DFT-r2SCAN gives TiRhAuZn (space group P4mm) a DOS at E$_F$ with SOC of 0.60 per eV per atom.
DFT-r2SCAN predicts that Hf2CuAg (space group P4mm) has a DOS at E$_F$ with SOC of 0.54 per eV per atom.
DFT-r2SCAN gives Np$_2$Rh$_3$Pt$_3$ (space group Pmmm) a DOS at E$_F$ with SOC of 1.06 per eV per atom.
DFT-r2SCAN predicts that Pd$_8$SbSe$_2$ (space group C2/m) has a DOS at E$_F$ with SOC of 0.45 per eV per atom.
DFT-r2SCAN predicts that IrAuIn$_3$ (space group P2) has a DOS at E$_F$ with SOC of 0.34 per eV per atom.
DFT-r2SCAN predicts that Fe3Sn (space group Pmmn) has a DOS at E$_F$ with SOC of 0.53 per eV per atom.
DFT-r2SCAN gives Mg$_6$CuAu$_5$ (space group Cmmm) a DOS at E$_F$ with SOC of 0.27 per eV per atom.
DFT-r2SCAN predicts that MgCu$_5$Au$_6$ (space group Immm) has a DOS at E$_F$ with SOC of 0.29 per eV per atom.
DFT-r2SCAN predicts that Nb14ZnSn (space group P4/mmm) has a DOS at E$_F$ with SOC of 1.09 per eV per atom.
r²SCAN+rVV10 gives Zr$_2$Te$_3$ (space group P2$_1$/m) a DOS at E$_F$ with SOC of 0.21 per eV per atom.
DFT-r2SCAN gives SrTaIr (space group P4/nmm) a DOS at E$_F$ with SOC of 0.69 per eV per atom.
DFT-r2SCAN gives ScHfCr4 (space group F222) a DOS at E$_F$ with SOC of 1.02 per eV per atom and an E$_{coh}$ with spin-orbit coupling of 3.84 eV atom⁻¹.
DFT-r2SCAN gives CrRh$_3$Ir$_{12}$ (space group P4/mmm) a DOS at E$_F$ with SOC of 0.87 per eV per atom and an E$_{coh}$ with spin-orbit coupling of 6.07 eV atom⁻¹.
DFT-r2SCAN predicts that WRhIr2 (space group Ama2) has a DOS at E$_F$ with SOC of 0.58 per eV per atom and an E$_{coh}$ with spin-orbit coupling of 6.75 eV atom⁻¹.
r²SCAN+rVV10 predicts that K$_3$Cu$_2$PuCl$_9$ (space group C2/m) has a DOS at E$_F$ with SOC of 0.31 per eV per atom.
r²SCAN+rVV10 predicts that CsInNpSe$_3$ (space group P2$_1$/m) has a DOS at E$_F$ with SOC of 0.30 per eV per atom.